[r2SCAN+rVV10] (0001)-oriented α-Al2O3 with a hydroxylated surface (15.3 bridging OH sites/nm²), band of the O-H stretch of hydrogen-bonded OH bonded to two Al and Hf (2 modes per cell) at the reacting site before the step O-H* + O-Hf(OH)3* → (O)2Hf(OH)2* + H2O (earlier: HfCl4 binds at O-H and loses Cl as HCl, then H2O replaces the grafted group's Cl with OH, releasing HCl (three times)), lateral cell size 1.4 nm²: mean length of the stretching bonds = 0.982 Å, Cartesian force constant between the bond's two atoms (along the bond) = 40.2 eV/Å², hydrogen-bond length from H to O = 2.03 Å
[DFT-PBEsol] alpha-cristobalite SiO2 (101) surface carrying 4.9 × 10¹⁴ single silanols/cm², band of the O-H stretch of weakly hydrogen-bonded OH bonded to Si (the higher in wavenumber of 2 such; 2 modes per cell) at the reacting site after the step Sn-O-H* + HfCl4 → Sn-O-HfCl3* + HCl (earlier: SnCl4 binds at O-H and loses Cl as HCl, then H2O replaces the grafted group's Cl with OH, releasing HCl (three times)), lateral cell size 1.6 nm² (remark: the product may have lower forms): mean length of the stretching bonds = 0.979 Å
[r2SCAN+rVV10] clean Ru(0001), band of the antisymmetric Ru-O stretch of O bonded to two Ru (one mode per cell) at the reacting site after the step RuO4 → RuO3* + O*, lateral cell size 1.0 nm² (remark: the product may have lower forms): mean length of the stretching bonds = 1.926 Å, Cartesian force constant between the bond's two atoms (along the bond) = 11.1 eV/Å²
[rev-vdW-DF2] clean Ir(111), band of the Al-Cl stretch of Cl bonded to Al and Ir (one mode per cell) at the reacting site after the step AlCl3 → AlCl2* + Cl*, lateral cell size 1.0 nm² (remark: the product may have lower forms): mean length of the stretching bonds = 2.250 Å